First-principles data

Calculations on BaWO$_4$ (space group I4$_1$/amd, #141) with DFT-PBE yield a net magnetic moment of 0.00 μB per atom.